Simulation summary

| crystal | case | functional | remark | d(Si–O) between the attacked and leaving atoms [Å] | d(Si–S) between the attacked atom and the S from the molecule [Å] | distance between the S of the molecule and the transferred H [Å] | O(leaving)–H(transferred) distance [Å] |
|---|---|---|---|---|---|---|---|
| organosilicate glass (SiCOH) with one methyl group to three Si (modelled as Si30C10O55H30) | reaction Si-O + H2S → Si-SH + H-O of one molecule with one Si-O bond, at one 1.62 Å bond picked for a low transition state, with the attacked Si bonded to 4 O, and the leaving O to 2 Si at an angle of 122° to the bond, in the product | r2SCAN+rVV10 | the glass is a bond-switching model | 2.89 | 2.11 | 3.13 | 0.97 |